Simulation summary

GGA-PBEsol gives Hf₂AlSi₂ (Immm) (remark: without LO-TO splitting) a highest phonon wavenumber at q = 0 (without LO–TO splitting) of 452 1/cm.
GGA-PBEsol gives InGa₄AsSb₄ (Imm2) (remark: without LO-TO splitting) a highest phonon wavenumber at q = 0 (without LO–TO splitting) of 245 1/cm.
MACE-MPA-0 (machine-learned potential) gives MgIr2O6 (P42/mnm) (remark: without LO-TO splitting) a highest phonon wavenumber at q = 0 (without LO–TO splitting) of 650 1/cm.
GGA-PBEsol gives GaAl4AsSb4 (R3m) (remark: without LO-TO splitting) a highest phonon wavenumber at q = 0 (without LO–TO splitting) of 350 1/cm.
SevenNet-0 (machine-learned potential) predicts that Ni₂Ag₂In₅Bi (P3m1) (remark: without LO-TO splitting) has a highest phonon wavenumber at q = 0 (without LO–TO splitting) of 169 1/cm.
GGA-PBEsol predicts that La4SbSe2S (Imma) (remark: without LO-TO splitting) has a highest phonon wavenumber at q = 0 (without LO–TO splitting) of 223 1/cm.
GGA-PBEsol predicts that HfTi4N5 (I4/mmm) (remark: without LO-TO splitting) has a highest phonon wavenumber at q = 0 (without LO–TO splitting) of 635 1/cm.
GGA-PBEsol gives SrNi₄P₂ (P4₂/mnm) (remark: without LO-TO splitting) a highest phonon wavenumber at q = 0 (without LO–TO splitting) of 359 1/cm.
GGA-PBEsol gives LiMoOsAl (F4̄3m) (remark: without LO-TO splitting) a highest phonon wavenumber at q = 0 (without LO–TO splitting) of 476 1/cm.
MACE-MPA-0 (machine-learned potential) predicts that MnPt₃Sb₈ (R3̄) (remark: not the ground state; without LO-TO splitting) has a highest phonon wavenumber at q = 0 (without LO–TO splitting) of 223 1/cm.
PET-OMat-S (machine-learned potential) gives BaCoGe (P4/nmm) (remark: without LO-TO splitting) a highest phonon wavenumber at q = 0 (without LO–TO splitting) of 270 1/cm.
MACE-MPA-0+D3(BJ) (machine-learned potential) predicts that BiSbSeTe₂ (Cm) (remark: without LO-TO splitting) has a highest phonon wavenumber at q = 0 (without LO–TO splitting) of 175 1/cm.
EAM (force field) predicts that WCo₂Ni (I4̄m2) (remark: without LO-TO splitting) has a highest phonon wavenumber at q = 0 (without LO–TO splitting) of 290 1/cm.
GGA-PBEsol gives K₂NaCrH₆ (Fm3̄m) (remark: without LO-TO splitting) a highest phonon wavenumber at q = 0 (without LO–TO splitting) of 1577 1/cm.
MACE-MPA-0+D3(BJ) (machine-learned potential) predicts that Ga3AlBAs5 (Imm2) (remark: without LO-TO splitting) has a highest phonon wavenumber at q = 0 (without LO–TO splitting) of 411 1/cm.
SevenNet-l3i5 (machine-learned potential) gives MoPt3Ni3 (P63/m) (remark: without LO-TO splitting) a highest phonon wavenumber at q = 0 (without LO–TO splitting) of 221 1/cm.